Calculated properties

1. NiGaO3 in P6_3/mmc, No. 194, +1% equibiaxial strain in (11-20), other strain components zero: HSEsol (remark: doubtful) computed band gap E_g 1.48 eV
2. PdNO2Br6 in Cmmm, No. 65, at p = 1.5 GPa: PBEsol+SOC electronic density of states near the Fermi level (within about 0.2 eV) 0.790 states/eV per atom
3. LuH2Br in R-3m, No. 166: LDA hole eff. mass (directional harmonic avg.) 0.164 mₑ
4. ZrPtIn in F-43m, No. 216: r2SCAN V/N 22.0 Å³/atom
5. LiSbTe2 in P4mm, No. 99: PBEsol+D3(BJ) (remark: doubtful: the gap is so narrow that the bands may be crossed or inverted) computed minimum vertical band gap 0.134 eV
6. CaHfSb in P4/nmm, No. 129: OFR2 V/N 25.5 Å³/atom
7. TiZnGa2 in P4/mmm, No. 123: LDA electronic density of states near the Fermi level (within about 0.2 eV) 0.293 states/eV per atom, mean Fermi velocity ⟨v_F⟩ 6.544 10⁵ m/s
8. L21 NbRu2Ga: TM V/N 14.6 Å³/atom
9. In2Ga3AsSb4 in R3m: PET-OMat-S+D3(BJ) (machine-learned potential) V/N 30.0 Å³/atom
10. LaBiAl2O6 in Imm2, +3% uniaxial strain along [100]: r2SCAN total energy per atom referenced to zero strain 8.993 meV per atom, uniaxial stress (+ tensile, − compressive) 8.572 GPa
11. Y4AgAl3 in Pmmm: rev-vdW-DF2 electronic density of states near the Fermi level (within about 0.2 eV) 0.661 states/eV per atom
12. Si4GeC3 in P-43m, No. 215, (001) in-plane biaxial strain of -0.8%: rMS-RPBEl V/N 12.7 Å³/atom
13. CdSnZn2Te4 in I-4, +1.5% uniaxial strain along [001]: HSE06 V/N 34.5 Å³/atom
14. Zr3Co4Ge4 in Immm, No. 71, (001) in-plane biaxial strain of -2.4%: LDA electronic density of states near the Fermi level (within about 0.4 eV) 0.705 states/eV per atom
15. WTi4 in C2/m, No. 12: PET-OMAD-S (machine-learned potential) V/N 16.2 Å³/atom
16. C40 VSi2 in P6222: r2SCAN 300 K lattice-scattering resistivity in the basal plane 68.85 micro-ohm cm, ρ_ph(300 K) along c 32.98 micro-ohm cm, λ_e-ph 0.404, electronic mean free path ℓ at 300 K 4.317 nm; vs experiment: resistivity 59.6 μΩ cm (CrSi2 type, single crystal, in the basal plane, 298 K), resistivity 34.13 μΩ cm (single crystal, along c, 293 K)